Task: estimate the r2SCANh result for triclinic Ir6Sc17YO36 (P1, triclinic).
Answer: ΔH_f -3.1 eV/atom

Task: estimate the DFT-r2SCAN result for Ni21B6Sb2 (Fm-3m).
Answer: ΔH_f -0.2 eV/atom